Computed values

crystal, space group, case, functional, remark, result
antiparallel bilayer of CdI2-type PbCl2 on InSe midway between AbbA BaC and AbbA CbA stacking, -, "sites lettered from the bottom, anions in capitals, strained to a common lattice", optB86b-vdW, not checked against measurements, "out-of-plane potential difference (top minus bottom, in vacuum) 61.3 mV"
cobalt (Co), "P63/mmc, #194", "under a constant hydrostatic pressure of 8 GPa, in tension along [2-1-10], other stresses relaxed, stress and strain counted from the hydrostatic state", PBEsol, -, total magnetisation of a 2-atom cell strained 8.4% in tension 3.17 Bohr magnetons; total magnetisation of a 2-atom cell strained 10% in tension 3.19 Bohr magnetons
SiH2F2 adsorbate on the silicon-terminated (112) face of tetragonal-phase MoSi2, -, -, rev-vdW-DF2, this method missed its lab check, "adsorption energy (negative values indicate binding) -0.25 eV; energy of formation from HF(g), SiH4(g) and H2(g) -2.72 eV"
amorphous SiO2 surface model (OH coverage = 4.1 nm⁻²), -, "band of the C-C stretch of CH bonded to two C (mixed with the skeletal bend at CH bonded to two C; bend of CH bonded to two C; the 4th highest in wavenumber of 4 such; one mode per cell) at the reacting site after the step O-H* + SiPh(OMe)3 → O-SiPh(OMe)2* + MeOH, 1.5 nm² cell", r2SCAN+rVV10, "not checked against measurements; one small patch, and a learned potential made the glass; the product may have lower forms", surface-normal component of the infrared intensity per cell 0.9 km/mol
SiO2/Si(001) (model 4), -, "O atom (bonded to 2 Si at 1.64 Å with an angle of 130°; 3.6 Å from the defect's centre; 1.2 Å into the amorphous SiO2 from the interface) at a Si dangling bond (backed by three Si, a model of the Pb1 centre) (charge 0; spin moment 1 μB; 0.8 Å into the Si from the interface) in a stack", PBEsol ΔSCF on HSE06 geometries, atoms' shifts narrowly missed their lab check; one small model of the interface, "initial-state component of the O 1s binding-energy shift, referenced to the average peak position inside the pristine a-SiO2 0.09 eV; screening contribution to the O 1s binding-energy shift with respect to the average inside the a-SiO2 without the defect -0.77 eV"
amorphous InGaZnO4 with a low mass density of 5.24 g cm⁻³, -, "Ga atom (bonded to 4 O; 3.59 Å from the defect) at an O vacancy (charge 0; the missing O was bonded to 1 In, 1 Ga and 1 Zn; nearest metals Ga at 1.5 Å, Zn at 1.7 Å, In at 2.3 Å, Zn at 3.0 Å and Zn at 3.2 Å)", r2SCAN, such values missed their lab check; a learned potential made the glass; the structure isn't a minimum in HSE06, ⁷¹Ga NMR quadrupolar coupling parameter C_Q -14.5 MHz; EFG asymmetry parameter η 0.32
copper dialuminide (CuAl2), "I4/mcm, #140", O interstitial migration, PBEsol on rescaled r2SCAN geometries, not checked against measurements, activation energy for migration along [001] neglecting zero-point energy 1.18 eV; migration energy E_m along [001] including r2SCAN ZPE 1.16 eV
uncovered (111) face of CoSi2 with a terminal silicon–cobalt–silicon trilayer, -, "Si atom (in C8H21N2Si; bonded to H and 2 N, and to Co of the surface) of reacted SiH2(NEt2)2 (split into C8H21N2Si (on Co and Si) and H (on Co)), coverage 0.91 per nm²", r2SCAN+rVV10, other products may be lower, r(Si-H) 1.49 Å; shortest Si-N bond distance 1.86 Å; length of the longest silicon–nitrogen bond 1.87 Å; bond length between adsorbate Si and surface Co 2.17 Å; vertical distance above the highest heavy atom of the adsorbate-free surface 1.6 Å